Computed values

Q: What does HSE06 on r²SCAN geometries give for an O atom (bonded to 4 Zn; 3.55 Å from the defect) at an O vacancy holding one H (charge +1; as H on metal; the missing O was bonded to 1 In and 3 Zn; nearest metals Zn at 1.9 Å, Zn at 2.0 Å, In at 2.3 Å, Zn at 2.4 Å and Zn at 3.1 Å) in non-crystalline In-Zn oxide of metal composition In:Zn = 1:3 (remark: such values missed their lab check; a learned potential made the glass)?
A: The C_Q (e²qQ/h) of ¹⁷O is 0.95 MHz.

Task: estimate the r²SCAN+rVV10 result for tetrakis(dimethylamido)hafnium adsorbed on a full inhibitor layer of bis(dimethylamino)dimethylsilane (bound by SiMe2(NMe2)2 + H* → SiC4H12N* + C2H7N; 0.7 per nm²) on methylated a-SiO<sub>2</sub> (SiOCH model) with 2.8 Si-CH<sub>3</sub> and 1.4 OH per nm² (cell footprint 1.45 nm²) (remark: one patch of a glass that a learned potential made; the slab may have a lower form).
Answer: shortest distance from the molecule's H to the surface's O 2.29 Å, Hf height of the precursor above the pristine layer's top heavy atom -0.3 Å and net Bader charge of the adsorbed molecule 0.03 e

Q: What does r²SCAN+rVV10 give for the band of the Ge-H stretch of GeH bonded to two Ge (one mode per cell) at the reacting site after the step GeH3* → GeH* + H2(g) (at two bonded surface atoms (Ge-GeH3 and Ge-H)) on H-terminated Ge(110) (apart from the reaction site) (cell covering 1.4 square nanometres) (remark: the product may have lower forms)?
A: The average length of the bonds undergoing the stretching vibration is 1.585 Å and the Cartesian force constant of the bonded pair projected onto the bond axis is 13.0 eV/Å².

Task: estimate the PBEsol result for ZrNi4P2 (space group P42/mnm) (r2SCAN structure).
Answer: ρ₀λ product along a (constant mean free path approximation) 12.8 ×10⁻¹⁶ Ω m², ρ₀λ product along c (constant mean free path approximation) 10.9 ×10⁻¹⁶ Ω m² and ρλ product (constant mean free path, from the direction-averaged conductivity) 12.1 ×10⁻¹⁶ Ω m²

Task: estimate the r²SCAN+rVV10 result for HF on Ru(0001)-(1×1)-H with H in fcc hollow sites (intact molecule, surface coverage 0.99 nm^-2).
Answer: adsorbate net charge from Bader analysis -0.04 e and ΔΦ 0.65 eV

Q: What does transition-state theory on optB88-vdW//r²SCAN+rVV10 give for HfCl4 adsorbed on a full inhibitor layer of ethanethiol (bound by EtSH + OH* → C2H5S* + H2O; 3.3 per nm²), less one molecule per cell, on amorphous HfO<sub>2</sub> with 6.7 OH/nm² (cell footprint 1.19 nm², gas pressure set to 10 Pa) (remark: not checked against measurements; one patch of a glass that a learned potential made; with estimated vibrations)?
A: The log10 of the fractional coverage of physisorbed or chemisorbed intact molecules in equilibrium with the gas at 250 °C, not counting reactions is 0.0.

Task: estimate the transition-state theory on PBE0-D3(BJ) result for the gas-phase reaction Sn(NEtMe)2 → SnH(NEtMe) + MeN=CHMe (remark: not checked against measurements).
Answer: log10[k∞(200 °C)/s⁻¹] -0.9, log10[k∞(300 °C)/s⁻¹] 1.7 and log10[k∞(400 °C)/s⁻¹] 3.5

Q: What does rev-vdW-DF2 give for Ni(CH<sub>3</sub>NC(CH<sub>3</sub>)NCH<sub>2</sub>)* → Ni* + CH<sub>3</sub>NC(CH<sub>3</sub>)NCH<sub>2</sub>* on Ni(111) (remark: this method puts whole depositions too far uphill)?
A: The ΔE of reaction with adsorbates at infinite separation is 0.18 eV.

Task: estimate the rev-vdW-DF2 result for the TaI<sub>3</sub> adsorbate on an ε-TaN(10-11) slab with N termination (remark: some starts fell apart, so it may be short-lived).
Answer: shortest Ta–N bond length between adsorbate and surface 2.06 Å, minimum Ta-Ta bond length between adsorbate and surface 2.64 Å, shortest I–Ta bond length between adsorbate and surface 2.95 Å and d<sub>max</sub>(Ta-I) within the adsorbate 2.95 Å

Q: What does DD-RSH-CAM give for the Ta<sub>Zr</sub> defect in monoclinic zirconia (remark: a lower state may be missing; a further charge may be stable; this method missed its lab check)?
A: The maximum stable charge state, q<sub>max</sub> is 1 e and the lowest stable defect charge state is -1 e.

Task: estimate the B2GP-PLYP-D3(BJ)//ωB97X-D3(BJ) result for the gas-phase dissociative ionization e⁻ + SiF3O → SiF3⁺ + O + 2 e⁻ (remark: not checked against measurements).
Answer: thermodynamic threshold (T = 0 K) 13.96 eV

Q: What does PBE0-D3(BJ)//ωB97X-D3(BJ) give for the gas-phase dissociative electron attachment e⁻ + GeMe3(NEt2) → GeMe2(NEt2)⁻ + CH3 (remark: not checked against measurements)?
A: The thermodynamic threshold (T = 0 K) is 1.96 eV.